Calculated properties

At the LAK on r2SCAN geometries level, a Zn atom (neighbours O at 1.90, 1.92 and 1.95 Å; nearest metal Ga at 2.88 Å; 1.6 Å from the defect) at an O vacancy with one H 3.8 Å away (charge 0; as H on metal; the missing O was bonded to 2 In and 1 Zn; the metals nearest to the vacant site are Zn at 1.6 Å, Ga at 1.8 Å, Zn at 2.2 Å, Zn at 3.1 Å and In at 3.1 Å) in amorphous In-Ga-Zn-O (In:Ga:Zn = 2:1:2) (remark: not checked against measurements; a learned potential made the glass; the isotropic part lacks core polarization; this form is never the stable one in HSE06) shows an isotropic value of the ⁶⁷Zn hyperfine A tensor of 88.0 MHz, a smallest-magnitude principal component of the zinc-67 hyperfine interaction of 77.0 MHz, a ⁶⁷Zn hyperfine principal value (intermediate in magnitude) of 80.0 MHz and a ⁶⁷Zn HFC tensor principal value of greatest magnitude of 108 MHz.

At the HSE06 on r2SCAN geometries level, a Zn atom (neighbours O at 1.80, 1.92 and 2.01 Å; nearest metal Ga at 3.08 Å; 2.19 Å from the defect) at an O vacancy with one H 3.7 Å away (charge 0; as H on metal; the missing O was bonded to 2 In and 1 Ga; the metals nearest to the vacant site are In at 2.0 Å, Zn at 2.2 Å, Zn at 2.6 Å, Zn at 2.7 Å and Ga at 2.9 Å) in InGaZnO₄ (amorphous, quench rate = 270 K/ps) (remark: not checked against measurements; a learned potential made the glass; it may ionize in a larger cell; the isotropic part lacks core polarization) shows an isotropic value of the ⁶⁷Zn hyperfine A tensor of -0.7 MHz, a smallest-magnitude principal component of the zinc-67 hyperfine interaction of -1.5 MHz, a ⁶⁷Zn hyperfine principal value (intermediate in magnitude) of 2.4 MHz and a ⁶⁷Zn HFC tensor principal value of greatest magnitude of -3.2 MHz.

According to HSE06 on r2SCAN geometries, a Zn atom (neighbours O at 1.95, 2.07 and 2.17 Å; H at 1.65 Å; nearest metal Zn at 2.80 Å; 1.65 Å from the defect) at an O vacancy with one H 2.7 Å away (charge 0; as H on metal; the missing O was bonded to 1 In and 3 Zn; the metals nearest to the vacant site are Zn at 1.9 Å, Zn at 2.0 Å, In at 2.2 Å, Zn at 2.2 Å and Zn at 3.1 Å) in amorphous In-Ga-Zn-O (In:Ga:Zn = 5:1:6) (remark: not checked against measurements; a learned potential made the glass; it may ionize in a larger cell; the isotropic part lacks core polarization; this form is never the stable one in HSE06) has an isotropic value of the ⁶⁷Zn hyperfine A tensor of 122 MHz, a smallest-magnitude principal component of the zinc-67 hyperfine interaction of 114 MHz, a ⁶⁷Zn hyperfine principal value (intermediate in magnitude) of 116 MHz and a ⁶⁷Zn HFC tensor principal value of greatest magnitude of 137 MHz.

According to HSE06 on r2SCAN geometries, a Zn atom (neighbours O at 1.92, 1.95, 2.05 and 2.15 Å; nearest metal Ga at 2.95 Å; 5.34 Å from the defect) at an O vacancy holding one H (charge 0; as H on metal; the missing O was bonded to 3 Ga; nearest metals Ga at 2.2 Å, Ga at 2.3 Å, Ga at 2.4 Å, Ga at 2.7 Å and Zn at 3.0 Å) in amorphous Ga-Zn oxide (Ga:Zn = 2:1) (remark: not checked against measurements; a learned potential made the glass; the isotropic part lacks core polarization; this form is never the stable one in HSE06) has an isotropic value of the ⁶⁷Zn hyperfine A tensor of 5.7 MHz, a smallest-magnitude principal component of the zinc-67 hyperfine interaction of 5.4 MHz, a ⁶⁷Zn hyperfine principal value (intermediate in magnitude) of 5.5 MHz and a ⁶⁷Zn HFC tensor principal value of greatest magnitude of 6.1 MHz.

At the r²SCAN level, a Zn atom (neighbours O at 1.86, 1.94 and 1.95 Å; nearest metal In at 2.90 Å; 2.14 Å from the defect) at an O vacancy with one H 2.7 Å away (charge 0; as H on metal; the missing O was bonded to 2 In and 1 Zn; the metals nearest to the vacant site are In at 1.7 Å, Zn at 2.1 Å, In at 2.2 Å, In at 3.1 Å and Zn at 3.7 Å) in amorphous In-Zn-O with In:Zn = 1:1 (remark: not checked against measurements; a learned potential made the glass; the isotropic part lacks core polarization; this form is never the stable one in HSE06) shows an isotropic value of the ⁶⁷Zn hyperfine A tensor of 18.8 MHz, a smallest-magnitude principal component of the zinc-67 hyperfine interaction of 12.6 MHz, a ⁶⁷Zn hyperfine principal value (intermediate in magnitude) of 17.7 MHz and a ⁶⁷Zn HFC tensor principal value of greatest magnitude of 26.0 MHz.